DFT results

Li2MnBr6 [P-31m]; r2SCAN+U+rVV10; μ_0M_s: 0.15 T
TlPtF6 [R-3]; DFT-r2SCAN; density-of-states mass of conduction electrons: 5.6 m₀; 300 K effective density of conduction-band states N_C: 3.3e+20 cm⁻³; gap to the next-higher conduction band: 1.26 eV; hole effective mass m_h*: 28 m₀; density-of-states mass m_d* for holes: 24 m₀; VB effective density of states at 300 K: 3e+21 cm⁻³
MgFeCoP2 [I-4m2]; DFT-r2SCAN; optical reflectivity R at 450 nm: 34 %; optical reflectivity R at 550 nm: 44 %; optical reflectivity R at 633 nm: 58 %; optical reflectivity R at 650 nm: 59 %
C6H6ClN3 [P2_1/c]; r2SCAN+rVV10; Cl 3p electron count per atom (filled states): 5.7; centre of gravity of the occupied Cl 3p states with respect to the top of the valence band: -0.66 eV
Rb6NbI12 [R-3]; DFT-HSE06; calculated band gap E_g: 0.00 eV
Li2AgBi3Se6 [C2/m]; DFT-r2SCAN; band gap E_g neglecting spin-orbit coupling (r2SCAN): 0.81 eV
Pd8P2Te [C2/m]; DFT-r2SCAN; Te 5p electron count per atom (filled states): 4.0; centre of gravity of the occupied Te 5p states with respect to the Fermi energy: -4.84 eV
Ca2ZnSi2O7 [P-421m]; DFT-HSE06; calculated smallest direct gap: 6.26 eV; calculated band gap including spin-orbit coupling: 5.91 eV
C14H15NO4 [P-1]; DFT-HSE06; calculated band gap E_g: 3.06 eV
Hf4AuInC2 [P-6m2]; DFT-r2SCAN; optical reflectivity R at 450 nm: 40 %; optical reflectivity R at 550 nm: 47 %; optical reflectivity R at 633 nm: 47 %; optical reflectivity R at 650 nm: 47 %
C16H20CoN14S2 [P-1]; r2SCAN+rVV10; volume: 10.1 Å³ per atom
Mg4GaSn3 [Pmm2]; DFT-r2SCAN; intraband plasma frequency: 4.88 eV; √⟨v_F²⟩: 7.74 ×10⁵ m/s; ρ·λ: 17.3 ×10⁻¹⁶ Ω m²; minimum plasma energy ħω_p: 4.51 eV; largest principal plasma frequency: 5.52 eV; resistivity scaling figure of merit ρλ for the best axis: 14.8 ×10⁻¹⁶ Ω m²